r2SCAN run on LaAuZnGa₂ in I4̄m2, No. 119, keeping the LaCuZnGa₂ lattice (remark: without LO-TO splitting) finished: top zone-centre optical mode = 250 1/cm
PBEsol run on CuAl2-type In₂Cu, sheared by +1.5% between the [001] and [100] axes finished: lowest Γ-point phonon frequency excluding acoustic modes (imaginary reported as negative) = 73.47 1/cm